[optB88-vdW] Ca2Pd3Sb2 (C2/m), (100) slab, 14.9 Å slab: density of states within about 0.2 eV of the Fermi level = 0.476 states/eV per atom
[r²SCAN+rVV10+SOC] Pb2CdSeTe2 (P3m1), (11-20) slab, 10.9 Å slab: electron affinity = 4.28 eV
[optB88-vdW] TaPd2 (I4/mmm): bulk modulus = 211 GPa
[HSE06] Sr2Hf3S8 (C2/m), bromine substituting for sulfur (site 1 of 3), 1 of 16 replaced: substitution energy = 1.19 eV
[PBEsol] Ta2Si (I4/mcm), magnesium substituting for tantalum, 1 of 16 replaced: density of states within about 0.4 eV of the Fermi level = 0.567 states/eV per atom
[r2SCAN] Ti3Se (Cmcm), (010) surface, 9.4 Å film: work function = 3.87 eV
[r²SCAN+SOC] TiRhCu (I4mm), (110) slab, 4.4 Å slab: density of states within about 0.2 eV of the Fermi level = 0.880 states/eV per atom
[r2SCAN] Zr2PtS6 (P-3m1), V substituting for Pt, 1 in 4 (remark: doubtful: it includes the strain energy of another functional's geometry): substitution energy = -0.67 eV